monoclinic HfO2, Si-Cu pair (Si_Hf–Cu_i), charge +3 by r²SCAN (remark: such values missed their lab check) -> initial-state O 1s binding-energy shift from the perfect crystal (one atom 2.9 Å from the defect's centre, the higher in value of 2 sorts there) 1.98 eV, initial-state O 1s binding-energy shift from the perfect crystal (one atom 3.7 Å from the defect's centre) 0.67 eV
alpha-Al2O3 (R-3c), Ca on Al's site next to Ca on Al's site, in its lowest form at each charge by r²SCAN (remark: not checked against measurements) -> transition level above valence band (0/-1) 0.37 eV, pressure coefficient of the transition level's height above the valence band (0/-1) -8 meV/GPa, pressure coefficient of the transition level's depth below the conduction band (0/-1) 58 meV/GPa
gaseous Rh(NH2)2, name: diamidorhodium by ωB97M-V//ωB97X-D3(BJ) (remark: spin-contaminated) -> Rh 4d share of the orbital emptied by vertical ionization 49 %, Rh 5s share of the orbital emptied by vertical ionization 24 %, N 2p share of the orbital emptied by vertical ionization 23 %
InP (indium phosphide), Al interstitial (Al_i), charge +2, 1 unpaired electron, no free-carrier scattering, 1e20 defects/cm³, 300 K, relaxation-time approximation by r²SCAN + T-matrix and Boltzmann transport (remark: this method missed its lab check on dopants that give free carriers; the defect's scattering is probably a little low; leaves out scattering by the defect's spin or reorientation) -> phonon frequency (below which 50% of the heat is carried) 1.1 THz, phonon mean free path (below which 50% of the heat is carried) 700 nm
I-terminated Si(100)-(2×1), one I per dimer atom, etch step (*Si)2(*SiI)SiI → the surface without it + SiI2(g) (SiI2 leaving, with its neighbour's I), 1.18 nm² cell by transition-state theory on rev-vdW-DF2//r²SCAN+rVV10 (remark: r2SCAN+rVV10 missed its lab check on barriers; for the first to leave a perfect terrace; includes the strain of a crowded layer; the products lie above the transition state; the saddle may be that of another motion) -> log10 of the rate constant of crossing the barrier in s⁻¹ (25 °C) -46.4, log10 of the rate constant of crossing the barrier in s⁻¹ (250 °C) -20.1, log10 of the rate constant of crossing the barrier in s⁻¹ (600 °C) -6.1
In-Ga-Zn oxide (amorphous, 3:2:1 metal atomic ratio), O atom (bonded to 2 In and 1 Ga; 2.79 Å from the defect) at interstitial H (charge -1; as H on metal; nearest metals In at 1.8 Å, In at 1.9 Å, Zn at 3.0 Å, In at 3.2 Å and Ga at 3.2 Å) by LAK on r²SCAN geometries (remark: such values missed their lab check; a learned potential made the glass; usually not the lowest form at this charge; includes a lasting rearrangement of the glass) -> quadrupole coupling C_Q of ¹⁷O 4.40 MHz
diffusion of subsurface H toward the Mo(111) surface, the most weakly bound atom of an adsorbed layer of 15.5 H atoms/nm² (8 per cell), with the others left on the surface, from its most stable site up to 2.15 Å deep to that on the surface, no tunneling by BEEF-vdW + harmonic transition-state theory on rescaled rev-vdW-DF2 geometries and vibrations (remark: not checked against measurements; a lower route may have been missed; rough, as the saddle is mainly a motion of other atoms) -> log10 of the rate constant in s⁻¹ (200 °C) 11.8, log10 of the rate constant in s⁻¹ (300 °C) 12.0, log10 of the rate constant in s⁻¹ (400 °C) 12.2
a Si vacancy near the interface of SiO2 on relaxed Si0.75Ge0.25(001), 3.8 Å into the Si0.75Ge0.25 from interface 1, at a site bonded to 1 Ge + 3 Si by HSE (remark: one site in one model; includes a wider rearrangement of the stack; the carrier is trapped on other atoms nearby; its rebonding leaves an atom further out short of a bond; the defect moves or rebonds away from this site; not converged with the cell's size; this method missed its lab check) -> effective correlation energy U (charge -1) -0.18 eV
clean p(2×2)-reconstructed Ge(100) surface with asymmetric dimers, band of the Ge-N stretch of N bonded to two C and Ge (the higher in wavenumber of 2 such; one mode per cell) at the reacting site after the step Hf(NEtMe)4 → Hf(NEtMe)3* + NEtMe*, 1.3 nm² cell by GGA-PBEsol (remark: not checked against measurements; another conformer than in r2SCAN+rVV10; the product may have lower forms; rough, from few k-points) -> infrared intensity (per cell, summed over both in-plane directions) 63 km/mol
4H-SiC, Cl-F pair (Cl_C–F_i), 4H polytype, charge +1, spin 1/2, on the hexagonal site of C, about C1 symmetry, nucleus: Si with 4 C at 1.87 to 1.90 Å, 3.15 Å from the atom with the most spin by r²SCAN on HSE06 geometries -> net spin on the atom (in its Voronoi cell) 0.013 electrons
amorphous In-Ga-O with In:Ga = 2:1, O atom (neighbours Ga at 1.83 Å (which has 4 O), In at 2.14 Å (7 O), In at 2.33 Å (5 O); H at 2.24 Å; 2.24 Å from the defect) at an O vacancy holding one H (charge -1; as H on metal; the missing O was bonded to 2 In and 1 Ga; nearest metals Ga at 1.6 Å, In at 1.9 Å, In at 2.4 Å, In at 3.1 Å and Ga at 3.1 Å) by r²SCAN (remark: such values missed their lab check; a learned potential made the glass; metals trap two of the electrons, and in HSE06 such forms are almost never as stable as charge +1) -> quadrupole coupling C_Q of ¹⁷O 3.19 MHz, field-gradient asymmetry η 0.83
OH-terminated amorphous InGaZnO4 (6.9 OH nm⁻²), band of the antisymmetric N-C stretch of CH2 bonded to C and N (mixed with the rock of CH3 bonded to C; one mode per cell) at the reacting site before the step O-H* + O-SiH2(NEt2)* → (O)2SiH2* + HNEt2 (earlier: SiH2(NEt2)2 binds at O-H and loses NEt2 as HNEt2), 1.2 nm² cell by GGA-PBEsol (remark: such values missed their lab check in r2SCAN+rVV10; one small patch, and a learned potential made the glass) -> harmonic wavenumber 1165 cm-1
Pd monomer at a close-packed step on Ag(100) by transition-state theory on PBEsol with r²SCAN+rVV10's prefactor (remark: the same calculation in r2SCAN+rVV10 missed its lab check on barriers; the prefactor is assumed, and may be tenfold off) -> rate per path of descending the step by exchange (25 °C) 14000 s⁻¹, rate per path of descending the step by exchange (100 °C) 680000 s⁻¹, rate per path of descending the step by exchange (250 °C) 5.4e+07 s⁻¹, rate per path of descending the step by exchange (400 °C) 6.2e+08 s⁻¹
amorphous Ga-Zn-O with Ga:Zn = 1:1, Ga atom (bonded to 4 O; 3.61 Å from the defect) at an O vacancy holding one H (charge +1; as H on metal; the missing O was bonded to 2 Ga and 1 Zn; nearest metals Ga at 1.8 Å, Ga at 2.7 Å, Zn at 3.0 Å, Zn at 3.5 Å and Ga at 3.6 Å) by r²SCAN (remark: not checked against measurements; a learned potential made the glass; without the cell's charged background, about 0.2 eV higher per unit of positive charge; with the core hole its sign may differ) -> initial-state Ga 1s binding-energy shift (relative to its element's mean in the defect-free film) -0.13 eV, initial-state Ga 1s binding-energy shift (relative to the same atom without the defect) 0.13 eV
a 2-atom Ti cluster on TiN(111), with a full layer of NH in the places of the next N, lowest form found, including any reaction with the surface by GGA-PBEsol (remark: the same calculation in r2SCAN+rVV10 missed its lab check; it reacts with the surface, and a lower structure may well be missing; an idealized termination) -> binding energy per atom against isolated adatoms (positive if bound) 0.02 eV, energy per atom relative to the bulk metal -0.98 eV
interstitial O near the interface of amorphous HfO2 on amorphous InGa3Zn2O8, 6.3 Å into the amorphous InGa3Zn2O8 from interface 1, bonded to 1 Ga + 1 O at charge +1, bonded to 1 Ga + 1 In + 2 Zn at charge -2 by r²SCAN (remark: one site in one model; the glass itself may hold the carrier; not converged with the cell's size; the same calculation in HSE06 missed its lab check) -> transition level above valence band of amorphous InGa3Zn2O8 (0/-2) 1.11 eV
the reaction Si2H6* → 2 SiH3* on Si-terminated tetragonal MoSi2(112) precovered with 4.8 Cl per nm², 1.24 nm² cell by optB88-vdW//rev-vdW-DF2 (remark: not checked against measurements; the surface itself rearranges; the layer rearranges into a higher form than its reference, and a lower one may exist) -> reaction energy (each species adsorbed separately) -0.43 eV
the reaction Ru(Me-amd)2(CO)2* → Ru(Me-amd)(CO)2* + Me-amd* on Ru(0001) precovered with 1.3 Me-amd per nm², 1.59 nm² cell, Me-amd: N,N'-dimethylacetamidinate by optB88-vdW//rev-vdW-DF2 (remark: the same calculation in rev-vdW-DF2 missed its lab check on clean surfaces' barriers; the search may have missed a lower arrangement of the layer; the clean surface was searched harder than the layer; it binds differently on the clean surface) -> energy of the transition state less that on the clean surface, both relative to the gas 0.40 eV
dissociation of adsorbed Al(CH3CH(CH2)CH3)3Cl into adsorbed Al(CH3CH(CH2)CH3)3 and Cl on Al-terminated NiAl(100) by harmonic transition-state theory on RPBE//rev-vdW-DF2 (remark: no saddle was found on the path) -> log10 of the forward rate constant in s⁻¹ (200 °C) 11.9, log10 of the forward rate constant in s⁻¹ (300 °C) 12.4, log10 of the forward rate constant in s⁻¹ (400 °C) 12.7, log10 of the backward rate constant in s⁻¹ (300 °C, per site at unit coverages) 11.5
bare zinc-blende ZnS(110), surface Zn atom (bonded to 3 S, and to N of the adsorbate; 0.2 Å below the adsorbate-free surface's top heavy atom) beside intact adsorbed pyridine, coverage 0.82 per nm² by HSE06 ΔSCF on r²SCAN+rVV10 geometries (remark: its lab check passed, but had no case like this; its calibration, in a metal, may not carry over) -> core-level Zn 2p3/2 binding energy (from the vacuum level of the adsorbate-free surface, calibrated to one measured line) 1027.08 eV
aluminum on the indium site near the interface of a-Al2O3 on a-In3GaZn2O8, 2.3 Å into the amorphous In3GaZn2O8 from interface 1, at a site bonded to 5 O by HSE (remark: one site in one model; involves a charge at which the stack's own anions bond to each other; this method missed its lab check) -> transition level above valence band of amorphous In3GaZn2O8 (+2/0) 1.02 eV, transition level below conduction band of amorphous In3GaZn2O8 (+2/0) 1.24 eV, transition level above valence band of amorphous Al2O3 (+2/0) 0.86 eV, transition level below conduction band of amorphous Al2O3 (+2/0) 4.57 eV
β-Si3N4, substitutional Hf on the Si site (HfSi), charge -2, no free-carrier scattering, 1e20 defects/cm³, averaged over directions by HSE06 (partly with r²SCAN force constants) + T-matrix and Boltzmann transport (remark: the same calculation in r2SCAN missed its lab check on dopants that give free carriers; the defect's scattering is probably a little low; this method makes the pure crystal's conductivity far too high) -> added thermal resistivity at 300 K 16 m K/kW
In2O3 (amorphous), In atom (bonded to 6 O; 3.63 Å from the defect) at interstitial H (charge +1; as a hydroxyl; nearest metals In at 2.4 Å, In at 2.4 Å, In at 2.5 Å, In at 2.7 Å and In at 3.5 Å) by LAK on r²SCAN geometries (remark: such values missed their lab check, which had only other elements; a learned potential made the glass; the structure isn't a minimum in HSE06) -> quadrupole coupling C_Q of ¹¹⁵In 298 MHz
interstitial O2 molecule in 2:1:2 amorphous In-Ga-Zn oxide (ratio In:Ga:Zn), at a site beside a void where it rests at charge 0 as a triplet O2 molecule, with O bonded to no metal, and O bonded to no metal by DD-PBE0 (remark: a learned potential made the glass; not checked against measurements, and a related check on crystals missed; one site in one model) -> transition level below conduction band (-1/-2) 1.40 eV